{"formula": "Sr6MgW4O18", "sg": "P1", "xc": "r2SCAN+U shifted to the HSE06 gap", "refractive index n (λ → ∞)": 2.03, "ε∞": 4.11, "n at 589 nm": 2.06, "long-wavelength refractive-index anisotropy": 0.048, "Δn(589 nm)": 0.168, "direct optical absorption onset E_onset at 1 μm⁻¹ [eV]": 1.86}
{"formula": "Rh4Pt2In2B", "sg": "I4/mmm", "xc": "DFT (r2SCAN)", "density of states at the Fermi energy [per eV per atom]": 0.81}